Simulation summary

crystal	symmetry	system	functional	lattice constant a [Å]	mean distance between the dopant and its 6 nearest neighbours [Å]	volume change per atom [%]
rock-salt ZrN	Fm-3m	Ru substituting for Zr, 3.7% Ru	DFT (r2SCAN)	4.577	2.269	-0.612